Calculated properties

At the GW (G0W0 from r²SCAN) level, InScGaAl2N5 in Cm shows a computed direct band gap of 3.363 eV. According to GGA-PBEsol, cubic TiMnNiAl in No. 216 has a bulk modulus K of 188 GPa. According to rVV10, monoclinic WTi₂S₂Se₄ in No. 8 has an E_form of -0.89 eV/atom. At the MGGAC level, rhombohedral LiThNSe in No. 166 (applied [11-20]–[1-100] shear of +6.75%) shows a computed direct band gap of 2.504 eV. At the optPBE-vdW level, monoclinic CoSn in No. 11 (lattice parameters set to AuSn values) shows an average DOS within approximately ±0.2 eV of the Fermi level of 1.037 states/eV per atom, an average band velocity magnitude at E_F of 2.892 10⁵ m/s, a DOS spin polarization near E_F of -47.23 % and a maximum spin magnetic moment on a single atom of 1.532 μB. At the PET-OMat-S (machine-learned potential) level, cubic YPd₄Ag in No. 216 (remark: without LO-TO splitting) shows a highest phonon wavenumber at q = 0 (without LO–TO splitting) of 283 cm⁻¹. At the rigid-ion Morse (force field) level, orthorhombic lithia (Li₂O) in No. 62 (under biaxial strain of +1.2% in the (001) plane) shows a total energy per atom referenced to zero strain of 0.956 meV/atom and an average of the two in-plane principal stresses (tension taken as positive) of 1.577 GPa. At the GGA-PBEsol level, tetragonal CuAgZnSiTe₄ in No. 82 shows an average volume per atom of 27.5 A^3/atom. According to HSEsol+SOC, orthorhombic Pb₃Ge₅ in No. 38 (under biaxial strain of +2.25% in the (010) plane) has a computed band-gap energy of 0.00 eV. According to GGA-PBEsol, monoclinic BaAu₂Sb₂ in No. 11 has an average DOS within approximately ±0.2 eV of the Fermi level of 0.346 states/eV per atom. According to GGA-PBEsol, SiGe in P63mc (-0.5% biaxial strain in the (10-10) plane) has an average volume per atom of 21.1 A^3/atom. According to PET-OMAD-S (machine-learned potential), trigonal LiScSe₂ in No. 164 has a Voigt–Reuss–Hill shear modulus of 30.00 GPa, a VRH Young's modulus of 72.93 GPa, a single-crystal elastic constant C11 of 102.5 GPa, a single-crystal elastic constant C12 of 32.24 GPa, a single-crystal elastic constant C13 of 14.22 GPa and a single-crystal elastic constant C33 of 69.81 GPa. At the r²SCAN level, CsSnFBr2 in P21/m (at 1.5 GPa) (remark: without LO-TO splitting) shows a highest phonon wavenumber at q = 0 (without LO–TO splitting) of 448 cm⁻¹. At the PET-OMat-S (machine-learned potential) level, GeSb2Se2Te2 in R-3m (+2% biaxial strain in the (10-10) plane, other dimensions held) shows a lowest q = 0 optical phonon frequency ν_opt (minus sign if imaginary) of -50.93 cm⁻¹. According to LDA, triclinic ordered SbTeSe₀.₅S₀.₅ in No. 2 has a bulk modulus K of 29 GPa. According to GGA-PBEsol, monoclinic Ca₃Mg₃N₄ in No. 5 (remark: doubtful) has a harmonic average of the effective mass of holes over crystal directions of 0.615 mₑ. According to MACE-MPA-0 (machine-learned potential), tetragonal NbWMo₂ in No. 123 has an E_form of -0.09 eV/atom. According to GGA-PBEsol, orthorhombic ordered Ba₀.₅Sr₂.₅SiO₅ in No. 42 has an average volume per atom of 14.5 A^3/atom. At the PET-MAD-S 1.6 (machine-learned potential) level, In2Ga3N3Bi2 in R3m shows an E_form of -0.11 eV/atom. At the HSE12 level, tetragonal V₈Au in No. 139 shows an average DOS within approximately ±0.2 eV of the Fermi level of 0.600 states/eV per atom. According to GGA-PBEsol, rhombohedral Pb₂CdSnSe₄ in No. 160 (under uniaxial strain of +1.6% in the [0001] direction) has a total energy per atom referenced to zero strain of 1.018 meV/atom and a uniaxial tensile stress (negative in compression) of 0.788 GPa. At the GGA-PBEsol level, rhombohedral BaSbO₃ in No. 148 shows an average volume per atom of 15.1 A^3/atom. According to GGA-PBEsol, tetragonal TiIrRhIn in No. 119 has an average volume per atom of 15.3 A^3/atom. At the r²SCAN level, monoclinic ordered Mg₀.₅Zn₀.₂₅Cd₀.₂₅Se in No. 8 (under biaxial strain of +2% in the (010) plane) shows a total energy per atom referenced to zero strain of 5.867 meV/atom and an average of the two in-plane principal stresses (tension taken as positive) of 1.802 GPa. At the PET-MAD-S 1.6 (machine-learned potential) level, rhombohedral Ga₇Sb₅As₂ in No. 160 shows an average volume per atom of 27.1 A^3/atom. As measured, MgTe (zincblende, F-43m) at ambient pressure has a band gap of 3.4 eV (direct, low temperature). At the QSGW level, cubic magnesium telluride (MgTe) in No. 225 (P = 0.5 GPa) shows a computed band-gap energy of 1.66 eV. According to SevenNet-l3i5 (machine-learned potential), BaZnO2 in R-3m has an E_form of -1.94 eV/atom. According to GGA-PBEsol, β-beryllia (under uniaxial strain of +2% in the [110] direction) has a lowest q = 0 optical phonon frequency ν_opt (minus sign if imaginary) of 184.2 cm⁻¹. According to HSE, tetragonal Ba₂CrNbS₅O in No. 107 (remark: not the ground state; doubtful: it relaxed to a cell whose proportions differ from the given one's by over 8%) has a net magnetization of 0.30 Bohr magnetons per atom. Measurements on unstrained ZnTiO3 (R-3) find a band gap of 3.1 eV. At the B3LYP level, ilmenite-type zinc metatitanate in No. 148 (under uniaxial strain of +2.25% in the [0001] direction) shows a computed direct band gap of 5.016 eV. According to LDA, monoclinic Mn₂F₃I in No. 8 (remark: not the ground state) has a harmonic average of the effective mass of holes over crystal directions of 6.631 mₑ and a maximum spin magnetic moment on a single atom of 4.360 μB. At the BEEF-vdW level, tetragonal Zr₅VAu₂ in No. 115 (remark: not the ground state) shows an average DOS within approximately ±0.2 eV of the Fermi level of 0.944 states/eV per atom, a DOS spin polarization near E_F of -15.27 % and a maximum spin magnetic moment on a single atom of 1.152 μB.